Computed values

| compound | space group | theory | remark | result |
|---|---|---|---|---|
| MnRuAl2 | Fm-3m | r2SCAN meta-GGA | - | intermediate-to-maximum principal plasma frequency ratio 1; solar absorptance αs (flat surface) 48 %; visible light transmission (VLT) at 10 nm film thickness 35 %; localised surface plasmon Q factor (−ε1/ε2) for 633 nm light 0.00; optical reflectance for 633 nm light 44 %; difference in %R between polarizations (λ = 633 nm) 0 points |
| ThMgNi4 | F-43m, No. 216 | r2SCAN meta-GGA | - | intermediate-to-maximum principal plasma frequency ratio 1; solar absorptance αs (flat surface) 42 %; visible light transmission (VLT) at 10 nm film thickness 23 %; localised surface plasmon Q factor (−ε1/ε2) for 633 nm light 0.00; optical reflectance for 633 nm light 54 %; difference in %R between polarizations (λ = 633 nm) 0 points |
| Li2MgZnTi12N16 | P4/mmm | r2SCAN meta-GGA | - | intermediate-to-maximum principal plasma frequency ratio 1; solar absorptance αs (flat surface) 53 %; visible light transmission (VLT) at 10 nm film thickness 50 %; localised surface plasmon Q factor (−ε1/ε2) for 633 nm light 0.00; optical reflectance for 633 nm light 22 %; difference in %R between polarizations (λ = 633 nm) 1 points |
| Cu8H | P-3m1 | r2SCAN meta-GGA | - | intermediate-to-maximum principal plasma frequency ratio 1; solar absorptance αs (flat surface) 26 %; visible light transmission (VLT) at 10 nm film thickness 31 %; localised surface plasmon Q factor (−ε1/ε2) for 633 nm light 0.65; optical reflectance for 633 nm light 65 %; difference in %R between polarizations (λ = 633 nm) 10 points |
| YTa6O12 | Imm2, No. 44 | r2SCAN meta-GGA | - | intermediate-to-maximum principal plasma frequency ratio 0.75; solar absorptance αs (flat surface) 71 %; visible light transmission (VLT) at 200 nm film thickness 5 %; localised surface plasmon Q factor (−ε1/ε2) for 555 nm light 0.00; optical reflectance for 555 nm light 16 %; difference in %R between polarizations (λ = 555 nm) 13 points |
| tantalum diselenide | R-3m, No. 166 | r2SCAN meta-GGA | - | intermediate-to-maximum principal plasma frequency ratio 1; solar absorptance αs (flat surface) 54 %; visible light transmission (VLT) at 10 nm film thickness 71 %; localised surface plasmon Q factor (−ε1/ε2) for 633 nm light 0.14; optical reflectance for 633 nm light 49 %; difference in %R between polarizations (λ = 633 nm) 36 points |
| LiHf3N4 | I-43m, No. 217 | r2SCAN meta-GGA | - | intermediate-to-maximum principal plasma frequency ratio 1; solar absorptance αs (flat surface) 60 %; visible light transmission (VLT) at 200 nm film thickness 20 %; localised surface plasmon Q factor (−ε1/ε2) for 555 nm light 0.00; optical reflectance for 555 nm light 11 %; difference in %R between polarizations (λ = 555 nm) 0 points |
| KInBi | P4/nmm, No. 129 | r2SCAN+rVV10 | - | intermediate-to-maximum principal plasma frequency ratio 1; solar absorptance αs (flat surface) 56 %; visible light transmission (VLT) at 10 nm film thickness 42 %; localised surface plasmon Q factor (−ε1/ε2) for 1550 nm light 2.58; optical reflectance for 1550 nm light 67 %; difference in %R between polarizations (λ = 1550 nm) 66 points |
| NbSe5 | Cmcm, No. 63 | r2SCAN meta-GGA | - | intermediate-to-maximum principal plasma frequency ratio 0.86; solar absorptance αs (flat surface) 56 %; visible light transmission (VLT) at 10 nm film thickness 53 %; localised surface plasmon Q factor (−ε1/ε2) for 633 nm light 0.00; optical reflectance for 633 nm light 41 %; difference in %R between polarizations (λ = 633 nm) 23 points |
| Cu4SiAsSe4 | I-4, No. 82 | r2SCAN meta-GGA | - | intermediate-to-maximum principal plasma frequency ratio 1; solar absorptance αs (flat surface) 61 %; visible light transmission (VLT) at 200 nm film thickness 3 %; localised surface plasmon Q factor (−ε1/ε2) for 555 nm light 0.00; optical reflectance for 555 nm light 14 %; difference in %R between polarizations (λ = 555 nm) 4 points |
| Sc18C2O6N9H | Pmmm, No. 47 | r2SCAN meta-GGA | - | intermediate-to-maximum principal plasma frequency ratio 0.98; solar absorptance αs (flat surface) 56 %; visible light transmission (VLT) at 200 nm film thickness 2 %; localised surface plasmon Q factor (−ε1/ε2) for 555 nm light 0.00; optical reflectance for 555 nm light 17 %; difference in %R between polarizations (λ = 555 nm) 7 points |
| LiRh3Ge6 | P-3m1, No. 164 | r2SCAN meta-GGA | - | intermediate-to-maximum principal plasma frequency ratio 1; solar absorptance αs (flat surface) 38 %; visible light transmission (VLT) at 10 nm film thickness 32 %; localised surface plasmon Q factor (−ε1/ε2) for 633 nm light 0.36; optical reflectance for 633 nm light 57 %; difference in %R between polarizations (λ = 633 nm) 0 points |
| Sc20Zr7N26 | Fm-3m, No. 225 | r2SCAN meta-GGA | - | intermediate-to-maximum principal plasma frequency ratio 1; solar absorptance αs (flat surface) 54 %; visible light transmission (VLT) at 200 nm film thickness 7 %; localised surface plasmon Q factor (−ε1/ε2) for 555 nm light 0.00; optical reflectance for 555 nm light 8 %; difference in %R between polarizations (λ = 555 nm) 0 points |
| Ca6LaPt3 | P63mc, No. 186 | r2SCAN meta-GGA | - | intermediate-to-maximum principal plasma frequency ratio 0.86; solar absorptance αs (flat surface) 42 %; visible light transmission (VLT) at 10 nm film thickness 42 %; localised surface plasmon Q factor (−ε1/ε2) for 633 nm light 0.59; optical reflectance for 633 nm light 63 %; difference in %R between polarizations (λ = 633 nm) 2 points |
| LaAl3Si4 | P-4m2, No. 115 | r2SCAN meta-GGA | - | intermediate-to-maximum principal plasma frequency ratio 1; solar absorptance αs (flat surface) 27 %; visible light transmission (VLT) at 10 nm film thickness 15 %; localised surface plasmon Q factor (−ε1/ε2) for 300 nm light 0.99; optical reflectance for 300 nm light 68 %; difference in %R between polarizations (λ = 300 nm) 1 points |
| Ga4Hf4N4S3 | P-3m1, No. 164 | r2SCAN+rVV10 | - | intermediate-to-maximum principal plasma frequency ratio 1; solar absorptance αs (flat surface) 50 %; visible light transmission (VLT) at 10 nm film thickness 54 %; localised surface plasmon Q factor (−ε1/ε2) for 633 nm light 0.00; optical reflectance for 633 nm light 52 %; difference in %R between polarizations (λ = 633 nm) 17 points |
| Zr2TiS3Cl3 | P-1 | r2SCAN+rVV10 | only rough, in a semimetal | intermediate-to-maximum principal plasma frequency ratio 0.42 |
| tungsten digermanide | I4/mmm, No. 139 | r2SCAN meta-GGA | - | intermediate-to-maximum principal plasma frequency ratio 0.78; solar absorptance αs (flat surface) 48 %; visible light transmission (VLT) at 200 nm film thickness 0.00 %; localised surface plasmon Q factor (−ε1/ε2) for 555 nm light 0.00; optical reflectance for 555 nm light 56 %; difference in %R between polarizations (λ = 555 nm) 10 points |
| Cu2AlO2 | P-3m1, No. 164 | r2SCAN meta-GGA | - | intermediate-to-maximum principal plasma frequency ratio 1; solar absorptance αs (flat surface) 58 %; visible light transmission (VLT) at 10 nm film thickness 73 %; localised surface plasmon Q factor (−ε1/ε2) for 633 nm light 0.10; optical reflectance for 633 nm light 40 %; difference in %R between polarizations (λ = 633 nm) 29 points |
| CaLaMg2Au3Te2 | P4/nmm | r2SCAN meta-GGA | - | intermediate-to-maximum principal plasma frequency ratio 1; solar absorptance αs (flat surface) 44 %; visible light transmission (VLT) at 10 nm film thickness 32 %; localised surface plasmon Q factor (−ε1/ε2) for 633 nm light 0.15; optical reflectance for 633 nm light 60 %; difference in %R between polarizations (λ = 633 nm) 5 points |
| AcTiO3 | Pm-3m, No. 221 | r2SCAN meta-GGA | - | intermediate-to-maximum principal plasma frequency ratio 1; solar absorptance αs (flat surface) 56 %; visible light transmission (VLT) at 10 nm film thickness 95 %; localised surface plasmon Q factor (−ε1/ε2) for 633 nm light 0.63; optical reflectance for 633 nm light 36 % |
| Mg2InGa4 | Imm2 | r2SCAN meta-GGA | - | intermediate-to-maximum principal plasma frequency ratio 0.78; solar absorptance αs (flat surface) 31 %; visible light transmission (VLT) at 10 nm film thickness 8 %; localised surface plasmon Q factor (−ε1/ε2) for 300 nm light 1.81; optical reflectance for 300 nm light 78 %; difference in %R between polarizations (λ = 300 nm) 3 points |
| LaSb2O | Pmn21, No. 31 | r2SCAN meta-GGA | - | intermediate-to-maximum principal plasma frequency ratio 0.95; solar absorptance αs (flat surface) 38 %; visible light transmission (VLT) at 10 nm film thickness 30 %; localised surface plasmon Q factor (−ε1/ε2) for 633 nm light 0.41; optical reflectance for 633 nm light 67 %; difference in %R between polarizations (λ = 633 nm) 33 points |
| TiTa3S8 | P-3m1, No. 164 | r2SCAN meta-GGA | - | intermediate-to-maximum principal plasma frequency ratio 1; solar absorptance αs (flat surface) 58 %; localised surface plasmon Q factor (−ε1/ε2) for 1064 nm light 0.00; optical reflectance for 1064 nm light 45 %; difference in %R between polarizations (λ = 1064 nm) 23 points |
| yttrium monocarbide | C2/m, No. 12 | r2SCAN+rVV10 | - | intermediate-to-maximum principal plasma frequency ratio 0.99; solar absorptance αs (flat surface) 52 %; visible light transmission (VLT) at 10 nm film thickness 44 %; localised surface plasmon Q factor (−ε1/ε2) for 633 nm light 0.03; optical reflectance for 633 nm light 42 %; difference in %R between polarizations (λ = 633 nm) 9 points |
| Pd2PtAl6 | P4/mmm, No. 123 | r2SCAN meta-GGA | - | intermediate-to-maximum principal plasma frequency ratio 1; solar absorptance αs (flat surface) 25 %; visible light transmission (VLT) at 10 nm film thickness 53 %; localised surface plasmon Q factor (−ε1/ε2) for 532 nm light 1.30; optical reflectance for 532 nm light 65 %; difference in %R between polarizations (λ = 532 nm) 7 points |
| Cu9Zn7Ga2 | P-31m | r2SCAN meta-GGA | - | intermediate-to-maximum principal plasma frequency ratio 1; solar absorptance αs (flat surface) 23 %; visible light transmission (VLT) at 10 nm film thickness 34 %; localised surface plasmon Q factor (−ε1/ε2) for 633 nm light 0.70; optical reflectance for 633 nm light 57 %; difference in %R between polarizations (λ = 633 nm) 4 points |
| Nb2ON2F | P-1, No. 2 | r2SCAN meta-GGA | - | intermediate-to-maximum principal plasma frequency ratio 0.75; solar absorptance αs (flat surface) 70 %; visible light transmission (VLT) at 10 nm film thickness 76 %; localised surface plasmon Q factor (−ε1/ε2) for 633 nm light 0.00; optical reflectance for 633 nm light 17 %; difference in %R between polarizations (λ = 633 nm) 11 points |
| Ni2Al3Si | P-4m2, No. 115 | r2SCAN meta-GGA | - | intermediate-to-maximum principal plasma frequency ratio 1; solar absorptance αs (flat surface) 30 %; visible light transmission (VLT) at 10 nm film thickness 57 %; localised surface plasmon Q factor (−ε1/ε2) for 800 nm light 3.63; optical reflectance for 800 nm light 89 %; difference in %R between polarizations (λ = 800 nm) 2 points |
| Sr7LaPt2 | Cmmm | r2SCAN meta-GGA | - | intermediate-to-maximum principal plasma frequency ratio 0.93; solar absorptance αs (flat surface) 38 %; visible light transmission (VLT) at 10 nm film thickness 59 %; localised surface plasmon Q factor (−ε1/ε2) for 633 nm light 1.27; optical reflectance for 633 nm light 69 %; difference in %R between polarizations (λ = 633 nm) 4 points |
| TiTaN2 | P63/mmc, No. 194 | r2SCAN+rVV10 | - | intermediate-to-maximum principal plasma frequency ratio 0.76; solar absorptance αs (flat surface) 44 %; visible light transmission (VLT) at 10 nm film thickness 25 %; localised surface plasmon Q factor (−ε1/ε2) for 633 nm light 0.00; optical reflectance for 633 nm light 52 %; difference in %R between polarizations (λ = 633 nm) 4 points |
| IrPdPt | P4/nmm, No. 129 | r2SCAN+rVV10 | - | intermediate-to-maximum principal plasma frequency ratio 1; solar absorptance αs (flat surface) 19 %; visible light transmission (VLT) at 10 nm film thickness 15 %; localised surface plasmon Q factor (−ε1/ε2) for 633 nm light 1.01; optical reflectance for 633 nm light 78 %; difference in %R between polarizations (λ = 633 nm) 1 points |